Computed values

[effective-mass theory with HSE06 parameters and dopant level, in ionisation statistics] SiC:P ([P] = 1×10¹⁶ cm⁻³, ε = +0.6%): carrier freezeout temperature (T_fo) = 110 K
[DFT (PBE)] β-USi2 [P6/mmm], (10-11) surface: surface formation energy = 1.2 J/m2
[r2SCAN meta-GGA] Th3Ni6H (thorium nickel hydride) [R32]: density ρ = 10.57 g cm⁻³, crystal binding energy relative to isolated atoms = 5.16 eV/atom, density of states at the Fermi level = 0.904 per eV per atom
[r2SCAN meta-GGA] NaAgSc2O4 (sodium silver scandium oxide) [P63/mmc]: E_f = -2.8 eV/atom